We ran rev-vdW-DF2 on Ti(CH3)(NH3)Cp2 adsorbed on N/Ti-terminated TiN(100) and found that its adsorbate net charge from Bader charge analysis is 0.03 e, its ΔWF on adsorption, 1.34 nm² per adsorbate is -0.28 eV and its top harmonic vibrational frequency of the adsorbed species is 3446 cm^-1.
When atomic P adsorbed on Mo/N-terminated β-Mo2N(001) is calculated with rev-vdW-DF2, the adsorbate net charge from Bader charge analysis is -0.74 e, the ΔWF on adsorption, 1.08 nm² per adsorbate is 0.28 eV and the top harmonic vibrational frequency of the adsorbed species is 270 cm^-1.